DFT results

- diffusion of germanium atoms along the Σ9 coincidence-site-lattice symmetric tilt boundary (221)[1-10] in fcc gold: RPBE (remark: the same calculation in r2SCAN missed its lab check) sum of migration energy along [1-10] and any defect formation energy 0.52 eV, sum of migration energy along [11-4] and any defect formation energy 0.59 eV
- gaseous MoOCl(OtBu)⁺, doublet, cation of: (tert-butoxo)chlorooxomolybdenum: ωB97X-D3(BJ) ZPE 3.568 eV
- dehydrated amorphous SiO2 with strained, exposed Si sites and 1.4 free OH/nm², surface Si atom (bonded to 4 O, and to O of the adsorbate; 1.5 Å below the adsorbate-free surface's top heavy atom) beside intact adsorbed tBuCOOH, surface coverage 0.69 nm⁻²: r2SCAN+rVV10 (remark: one small patch, and a learned potential made the glass; the surface is metastable, as it has a lower form; at best metastable, as a reacted form is lower) smallest bond length d(Si–O) 1.70 Å, maximum bond distance r_max(Si–O) 1.81 Å, length of the Si-O bond to the adsorbed species 1.78 Å
- bare Cu(111), (cyclopentadienyl)tris(dimethylamido)hafnium adsorbed on a full inhibitor layer of pyrrole (bound by pyrrole → C4H4N* + ½ H2; 4.0 per nm²), 1.48 nm² cell: r2SCAN+rVV10 (remark: not checked against measurements) ΔE_ads for the molecularly adsorbed state (negative = stable) -0.92 eV
- isolated F⁰–Nb⁰ atom pair, for the lowest-energy unrestricted determinant found: scalar-relativistic MP2 (remark: unlike r2SCAN's) number of excess majority-spin electrons at a distance of 0.7 Å 0.00, number of excess majority-spin electrons at a distance of 1.1 Å 2, number of excess majority-spin electrons at a distance of 1.2 Å 2, number of excess majority-spin electrons at a distance of 1.5 Å 2
- AlN (aluminium nitride) (No. 186), wurtzite phase, sheared on the (0001) plane in the [1-100] direction under 8 GPa constant confining pressure, remaining stresses relaxed, stress and strain measured from the hydrostatically compressed state: HSE06 on r2SCAN geometries (remark: not checked against measurements) estimated ideal shear strength (ISS) at the peak strain from r2SCAN 20.3 GPa
- bare anatase TiO2(101), surface Ti atom (bonded to 6 O, and to F of the adsorbate; 1.5 Å below the adsorbate-free surface's top heavy atom) beside reacted F2 (split into 2 × F (on Ti)), coverage 0.86 per nm²: r2SCAN+rVV10 (remark: other products may be lower) smallest bond length d(Ti–O) 1.87 Å, maximum bond distance r_max(Ti–O) 2.12 Å, length of the Ti-F bond to the adsorbed species 1.97 Å
- H loss from NH2* to give NH* and H* on Si-terminated C49-TiSi2(021) (a axis shortest, b axis longest): rev-vdW-DF2 N-H separation at the saddle point for the dissociating bond 1.37 Å, absolute value of the transition-state imaginary frequency, frozen slab 1238 cm⁻¹, q_Bader(ads) at the TS -1.11 e, ZPE correction to the forward barrier -0.18 eV
- amorphous InGaZnO4, Zn atom (bonded to 4 O; 3.30 Å from the defect) at interstitial H (charge -1; as H on metal; nearest metals Ga at 1.6 Å, Zn at 1.8 Å, Zn at 2.9 Å, Zn at 3.2 Å and Zn at 3.3 Å): LAK on r2SCAN geometries (remark: such values missed their lab check; a learned potential made the glass; the structure isn't a minimum in HSE06; usually not the lowest form at this charge; the sign means little, as η is near 1) zinc-67 quadrupolar coupling C_Q 14.3 MHz
- gas-phase dissociative ionization e⁻ + GeMe2Br → GeMe2 + Br⁺ + 2 e⁻: B2GP-PLYP-D3(BJ)//ωB97X-D3(BJ) (remark: not checked against measurements; a structure keeps a stray imaginary mode) reaction threshold energy from thermochemistry at 0 K 14.27 eV
- native copper oxide modeled as Cu2O(100) with 5.6 bridging OH nm⁻², reaction [C2H5O]* + Hf(NMe2)4 → NMe2* + [C2H5O]Hf(NMe2)3 (Hf(NMe2)4 = tetrakis(dimethylamido)hafnium) at a full inhibitor layer of ethanol (bound by EtOH + OH* → C2H5O* + H2O; 5.6 per nm²), less one molecule per cell,, 1.43 nm² surface unit cell: optB88-vdW//r2SCAN+rVV10 (remark: not checked against measurements; from a constrained structure, not a true saddle) E_TS − E(separated reactants) 1.81 eV, activation energy from the adsorbed state 2.67 eV
- β-trisilicon tetranitride, point defect Rh_Si, ground-state configuration in each charge state: DFT (r2SCAN) (remark: the supercell may bias an open shell's anisotropy; not checked against measurements) lowest principal value of the force dipole tensor at defect charge q = 0 (positive when it dilates the crystal) 1.9 eV, middle principal value of the elastic dipole tensor P_ij at q = 0 (positive = expands the crystal) 10.2 eV, maximum eigenvalue of the elastic dipole tensor P_ij for q = 0 (positive = expansive) 18.1 eV
- zinc-blende GaAs (F-43m), O on As's site, charge +1, no free-carrier scattering, 1e20 defects/cm³: PBEsol (partly with r2SCAN force constants) + T-matrix and Boltzmann transport (remark: the same calculation in r2SCAN missed its lab check on dopants that give free carriers; the defect's scattering is probably a little low) phonon thermal conductivity k_ph at room temperature for a Casimir length of 20 nm 4.57 W m⁻¹ K⁻¹, phonon thermal conductivity k_ph at room temperature for a Casimir length of 100 nm 8.02 W m⁻¹ K⁻¹, phonon thermal conductivity k_ph at room temperature for a Casimir length of 1000 nm 12.3 W m⁻¹ K⁻¹
- gaseous CH2FCHF, name: 1,2-difluoroethyl radical: PBE0-D3(BJ)//ωB97X-D3(BJ) (remark: not checked against measurements) vertical ionization energy 9.60 eV, VEA 0.18 eV, electron affinity (adiabatic, anion in loosely held pieces) 1.90 eV, VDE of the anion (dissociated into weakly bound fragments) 4.02 eV
- otherwise H-covered Si(001)-2×1, with one P atom in the nearest like top site that isn't bonded to the site, reaction Cl* + H* → HCl(g) (recombinative desorption) at neighbouring atoms of two dimers in one row (Si-Cl and Si-H), no H on P, 2.36 nm² cell: rev-vdW-DF2//r2SCAN+rVV10 (remark: r2SCAN+rVV10 missed its lab check on barriers; a lower path may exist) reaction barrier 2.74 eV, E_b,rev referenced to the adsorbed products -0.14 eV, overall activation energy, largest rise from any state to a later one, with desorption included 3.08 eV
- clean Cu(111) vs. amorphous HfO2 with 6.7 OH/nm², initial uptake of MoO2Cl2 after the inhibitor butylphosphonic acid (100 Pa; a full layer wherever it stays), p_precursor = 10 Pa: transition-state theory on rev-vdW-DF2//r2SCAN+rVV10 (no better than guessing on published processes) (remark: this method missed its lab check on sticking probabilities; first steps on ideal surfaces, not a film's selectivity; one patch of a glass that a learned potential made; the limits are for a further step that takes 1 s or no time; this approach missed its lab check on selectivity; uptake on Cu(111) is rough; uptake on HfO2 is rough) lower limit of log10 of the uptake-rate ratio Cu(111)/HfO2 at 400 °C -9.4, lower limit of log10 of the uptake-rate ratio Cu(111)/HfO2 at 550 °C -3.3, upper bound for the uptake rate on Cu(111) relative to that on HfO2, as log10, at 400 °C -7.8, upper bound for the uptake rate on Cu(111) relative to that on HfO2, as log10, at 550 °C 6.1
- amorphous mixed oxide of indium, gallium and zinc in the atomic proportions 4:2:3, O atom (bonded to 2 In and 2 Ga; to 1 In and 2 Ga without the defect; 2.36 Å from the defect) at an O vacancy holding two H (charge +2; as one H on metal and a hydroxyl; the missing O was bonded to 3 In; nearest metals In at 2.0 Å, In at 2.2 Å, In at 2.2 Å, Ga at 3.0 Å and Zn at 3.1 Å): HSE06 on r2SCAN geometries (remark: such values missed their lab check; a learned potential made the glass) ¹⁷O NMR quadrupolar coupling parameter C_Q 2.87 MHz
- Ni3Sn-type lanthanum trialuminide, after r2SCAN structural relaxation: r2SCAN + Boltzmann transport with a constant mean free path (remark: this method missed its lab check; the mean Hall coefficient's sign depends on the scattering that is assumed; the bands' parts of the mean Hall coefficient nearly cancel, so unequal scattering could change even its sign; so anisotropic that a polycrystal's value can lie far from the mean) 295 K ordinary Hall coeff. (low field, B along a, − for electrons, + for holes) 2.71 ×10⁻¹⁰ m³/C, ordinary part of the weak-field Hall coefficient at 295 K for H//c (R_H < 0 if electron-like) -9.70 ×10⁻¹⁰ m³/C, ordinary R_H at 295 K (low-field limit, directional average, negative if electron-like) -1.43 ×10⁻¹⁰ m³/C
- TiN (titanium(III) nitride) (No. 225), Cl randomly substituted for N, 5.8 defects per 100 lattice sites, i.e. 12% of the N sublattice: LDA on PBEsol geometries electronic density of states at the Fermi energy, N(E_F) 0.46 states/(eV atom)
- tungsten aluminium boride MAB phase: LAK (remark: not checked against measurements) spin-summed Fermi surface area 13.1 Å⁻², v_F (Fermi-surface average) 5.81 ×10⁵ m/s, electronic density of states at the Fermi energy, N(E_F) 0.178 states/(eV atom)
- Na atom inserted into amorphous TiSi2O6, charge state +1, averaged over cells: DFT (r2SCAN) (remark: a learned potential made the glass) Bader charge on the sodium (Na) atom before migration 0.92 e, N↑ − N↓ in the initial state of migration 0 Bohr magnetons, minimum Na–neighbour separation at the beginning of the migration path 2.41 Å, network deformation energy of the glass in the initial configuration of the diffusion hop 0.41 eV
- HfF4 in the amorphous phase, ligand transfer F* + Hacac → acac* + HF, which hands acac to a top Hf atom (originally bonded to 6 F), surface unit cell of 1.39 nm²: HSE06-D3(BJ)//r2SCAN+rVV10 (remark: not checked against measurements; one site of one small amorphous model) initial-state adsorption energy E_ads (negative values indicate binding) -1.69 eV, ΔE_rxn (separated reactants → separated products) -0.82 eV, energy of reaction from the isolated reactants to the adsorbed products, without desorption -1.03 eV, product desorption energy 0.21 eV, ΔE (separated reactants → separated products, most stable surface structure found) -0.99 eV
- loss of PH3 from InCl2(PH3) to give InCl2 in the gas phase: B2GP-PLYP-D3(BJ)//ωB97X-D3(BJ) (remark: not checked against measurements) BDE at 0 K 0.49 eV
- gaseous Li(Me-amd), name: (N,N'-dimethylacetamidinato)lithium: ωB97X-D3(BJ) ZPE 3.605 eV
- Sn(NH2)2 + Cl⁻ channel of DEA to gaseous SnCl(NH2)2: B2GP-PLYP-D3(BJ)//ωB97X-D3(BJ) (remark: not checked against measurements) reaction threshold energy from thermochemistry at 0 K -1.53 eV
- amorphous mixed oxide of indium, gallium and zinc in the atomic proportions 1:3:6, Zn atom (bonded to 4 O at 1.91 to 2.05 Å), no defects, quench #3: LAK on r2SCAN geometries (remark: such values missed their lab check; a learned potential made the glass) zinc-67 quadrupolar coupling C_Q 19.1 MHz
- 3R-tantalum carbosulfide, after r2SCAN structural relaxation: DFT-PBEsol (remark: without dispersion, so weakly bound layers or chains may lie too far apart) Sharvin conductance per unit area through the (0001) plane 0.105 ×10¹⁵ S/m², Sharvin conductance per unit area through the (10-10) plane 0.460 ×10¹⁵ S/m², Sharvin conductance per unit area through the (11-20) plane 0.464 ×10¹⁵ S/m², Sharvin conductance per unit area through the (10-11) plane 0.459 ×10¹⁵ S/m²
- Er-substituted AlN in the zinc blende structure, with an Er cation site fraction of 25%, cell and ions relaxed to zero stress, single Al36Er12N48 SQS cell: r2SCAN+rVV10 Bader charge of Al (average) 2.48 e, Bader charge of Er (average) 1.87 e, Bader charge of N (average) -2.33 e
- LuNiBC (P4/nmm), r2SCAN structure: LAK + Boltzmann transport with a constant mean free path (remark: the same calculation in r2SCAN missed its lab check) single-band carrier concentration at 295 K from the absolute value of the mean R_H 1.49 ×10²² cm⁻³, Hall mobility at 295 K normalized to a 1 nm mean free path 1.72 cm²/Vs
- gaseous ScCp, name: (cyclopentadienyl)scandium: B2GP-PLYP-D3(BJ)//ωB97X-D3(BJ) (remark: not checked against measurements) vertical ionization energy 5.50 eV, adiabatic ionization potential 5.46 eV, VEA 0.53 eV, adiabatic electron affinity EA_ad 0.63 eV, anion VDE 0.63 eV
- bare Ir(111) following nitrogen adsorption, 1.3 × 10¹⁴ cm⁻² N added, surface unit cell of 0.76 nm²: r2SCAN+rVV10 broken back-bond count per simulation cell 0.0
- vapor-phase ligand metathesis of SiF4 with AlH(CH3)2 giving SiHF3 and Al(CH3)2F: CCSD(T)//ωB97X-D3(BJ) (remark: not checked against measurements) enthalpy of the singlet transition state for step 2 of 2 relative to the separated reactants at 298 K -12.9 kJ mol⁻¹